Computed values

r2SCAN gives an added carbon atom in amorphous Ta4N5 (in one cell, at the highest saddle of the easiest endless path, with nearby atoms N 1.50, Ta 2.02, Ta 2.06, Ta 2.37 Å away) (remark: a learned potential made the glass; no mode is imaginary here, as the unstable one also moves the host) a vibrational frequency of C in the fixed host (lowest of three modes) of 298 cm⁻¹, a vibrational frequency of C in the fixed host (middle of three modes) of 584 cm⁻¹ and a vibrational frequency of C in the fixed host (highest of three modes) of 928 cm⁻¹.
ωB97X-D3(BJ) predicts that the transition state for the gas-phase abstraction reaction MoBr4 + CH3 → MoBr3 + CH3Br (quartet path) has a Mo-Br distance (breaking bond) of 2.45 Å, a Mo-Br Mayer bond order (breaking bond) of 0.95, a C-Br distance (forming bond) of 2.38 Å and a C-Br Mayer bond order (forming bond) of 0.41.
RPBE//rev-vdW-DF2 predicts that RhCl(CO)2 on the (111) surface of rhodium precovered with 6.0 chlorine atoms per nm² (periodic surface cell of 1.01 square nanometres) (remark: the same calculation in rev-vdW-DF2 missed its lab check on clean surfaces; an adsorbed state may be short-lived) has an adsorption energy (negative if bound) of -0.49 eV and a change in adsorption energy from the clean surface (positive if weaker) of 1.43 eV.
r2SCAN+rVV10 on rescaled r2SCAN geometries predicts that a carbon interstitial in Ni2Si (space group Pnma, no. 62) (most stable position, C coordination: 2 Si + 4 Ni, C precursor: CH4, by-product: H2) (remark: not checked against measurements) has a solution energy (without zero-point energy) of 4.06 eV and a solution energy (with zero-point energy from r2SCAN) of 3.52 eV.
HSE06 predicts that interstitial H in amorphous InGaZnO4 (cooled at 3 K/ps) (168-atom sample no. 1, Fermi level at the conduction band minimum, against ½H2) (remark: a learned potential made the glass; not checked against measurements) has a formation energy at the most stable site (charge +1) of -1.07 eV and a formation energy at the most stable site (charge -1, counting only the hydride at -1) of 0.90 eV.
transition-state theory on rev-vdW-DF2//r2SCAN+rVV10 gives the reaction O-[C4H12NSi]* + HfCl4 → O-HfCl3* + [C4H12NSi]Cl at a full inhibitor layer of bis(dimethylamino)dimethylsilane (bound by SiMe2(NMe2)2 + H* → SiC4H12N* + C2H7N; 2.1 per nm²) on amorphous SiO2 with 4.1 OH per nm² (1.45 nm² cell, gas at 10 Pa) (remark: not checked against measurements; from a constrained structure, not a true saddle; one patch of a glass that a learned potential made; other bonds change too; the slab has a lower form; with estimated vibrations) a log10 of the net rate per site in s⁻¹, ignoring competing reactions (150 °C) of -6.7, a log10 of the net rate per site in s⁻¹, ignoring competing reactions (250 °C) of -5.7 and a log10 of the net rate per site in s⁻¹, ignoring competing reactions (350 °C) of -4.9.
PBEsol + Boltzmann transport with a constant mean free path gives ScRh6P4 (space group P-6) (r2SCAN structure) (remark: the same calculation in r2SCAN missed its lab check; so anisotropic that a polycrystal's value can lie far from the mean) an ordinary weak-field Hall coefficient at 295 K (negative if electron-like) (field along a) of -4.93 ×10⁻¹⁰ m³/C, an ordinary weak-field Hall coefficient at 295 K (negative if electron-like) (field along c) of -3.38 ×10⁻¹⁰ m³/C and an ordinary weak-field Hall coefficient at 295 K (negative if electron-like) (averaged over directions) of -4.41 ×10⁻¹⁰ m³/C.
HSE06 gives a silver interstitial in hexagonal La2O3 (remark: a further charge may be stable; a lower state may be missing; this method missed its lab check) a highest stable charge of 3 e and a lowest stable charge of -1 e.
r2SCAN+rVV10 gives isopropoxodimethylaluminium adsorbed on non-crystalline Si3N4 with 4.3 surface NH2 and 4.3 surface NH per square nanometer (1.16 nm² periodic slab model) (remark: not checked against measurements; one patch of a glass that a learned potential made; the slab has a lower form) a molecular adsorption energy (negative if bound) of -1.98 eV.
rev-vdW-DF2//r2SCAN+rVV10 gives the reaction [C4H9O3P]H* + Hf(NEtMe)4 → [C4H9O3P]Hf(NEtMe)3* + HNEtMe (Hf(NEtMe)4 = tetrakis(ethylmethylamido)hafnium) at a full inhibitor layer of butylphosphonic acid (bound by BuPO3H2 + OH* → PC4H10O3* + H2O; 3.3 per nm²), less one molecule per cell, on amorphous HfO2 surface with an OH density of 6.7 nm⁻² (1.19 nm² periodic slab model) (remark: not checked against measurements; one patch of a glass that a learned potential made; other bonds change too) a reaction energy (from the separated reactants to the adsorbed products) of -0.82 eV.
ωB97X-D3(BJ) gives gaseous InH2(hmds)⁻ (doublet, anion of: (bis(trimethylsilyl)amido)dihydridoindium) a In-H distance (center to ligand) of 1.788 Å, a In-N distance of 2.187 Å, a H-In-H angle of 112 degrees and a H-In-N angle of 105 degrees.
optB88-vdW//rev-vdW-DF2 gives the reaction of Ni(tmeda)Cl2* with Al(C2H5)3* to form Ni(tmeda)Cl* and Al(C2H5)3Cl* on Al/Ni-terminated NiAl(110) (tmeda: tetramethylethylenediamine) (remark: the same calculation in rev-vdW-DF2 missed its lab check; only an estimate, as no saddle converged; further bonds break past the saddle) an activation barrier from the separately adsorbed reactants of 0.38 eV.